Calculated properties

CuRh2Se4 (space group C2/m); r2SCAN meta-GGA; Cu 3d partial density of states at the Fermi level per eV per Cu atom: 0.37; Rh 4d partial density of states at the Fermi level per eV per Rh atom: 0.45; Se 4p partial density of states at the Fermi level per eV per Se atom: 0.52
Sc5MgRu6 (space group Immm); r2SCAN meta-GGA; Sc 3d partial density of states at the Fermi level per eV per Sc atom: 0.36; Ru 4d partial density of states at the Fermi level per eV per Ru atom: 1.34
PSY (space group P4/nmm); r2SCAN meta-GGA; Y 4d partial density of states at the Fermi level per eV per Y atom: 0.019; P 3p partial density of states at the Fermi level per eV per P atom: 0.15; S 3p partial density of states at the Fermi level per eV per S atom: 0.013
AsSc2Se (space group P6_3/mmc); r2SCAN meta-GGA; Sc 3d partial density of states at the Fermi level per eV per Sc atom: 0.96; As 4s partial density of states at the Fermi level per eV per As atom: 0.002; As 4p partial density of states at the Fermi level per eV per As atom: 0.049; Se 4p partial density of states at the Fermi level per eV per Se atom: 0.048
CoNi3 (space group Pmm2); r2SCAN meta-GGA; Co 3d partial density of states at the Fermi level per eV per Co atom: 1.09; Ni 3d partial density of states at the Fermi level per eV per Ni atom: 1.27
TiNbAu4 (space group P4/mmm); r2SCAN meta-GGA; Ti 3d partial density of states at the Fermi level per eV per Ti atom: 1.24; Nb 4d partial density of states at the Fermi level per eV per Nb atom: 1.36; Au 5d partial density of states at the Fermi level per eV per Au atom: 0.13
V2WPd (space group Cmmm); r2SCAN meta-GGA; V 3d partial density of states at the Fermi level per eV per V atom: 1.06; W 5d partial density of states at the Fermi level per eV per W atom: 0.34; Pd 4d partial density of states at the Fermi level per eV per Pd atom: 0.38
PdPt5 (space group Cmmm); r2SCAN meta-GGA; Pd 4d partial density of states at the Fermi level per eV per Pd atom: 1.10; Pt 5d partial density of states at the Fermi level per eV per Pt atom: 1.10